First-principles data

gas-phase dissociative ionization e⁻ + Ta(NtBu)Cl → Ta(NtBu)⁺ + Cl + 2 e⁻ by ωB97M-V//ωB97X-D3(BJ) (remark: not checked against measurements; spin-contaminated; a ground state's spin is unsure) => thermochemical threshold energy at 0 K 11.41 eV
gas-phase dissociative ionization e⁻ + BH3(NMe3) → BH2(NMe3) + H⁺ + 2 e⁻ by PBE0-D3(BJ)//ωB97X-D3(BJ) (remark: not checked against measurements) => thermochemical threshold energy at 0 K 17.79 eV
gas-phase dissociative ionization e⁻ + TiPhCl3 → TiCl3⁺ + Ph + 2 e⁻ by B2GP-PLYP-D3(BJ)//ωB97X-D3(BJ) (remark: not checked against measurements) => thermochemical threshold energy at 0 K 11.69 eV
gas-phase electron-impact dissociative ionization SbCl$_3$(OH$_2$) + e⁻ → H$_2$O⁺ + SbCl$_3$ + 2e⁻ by B2GP-PLYP-D3(BJ)//ωB97X-D3(BJ) (remark: not checked against measurements) => thermochemical threshold energy at 0 K 12.77 eV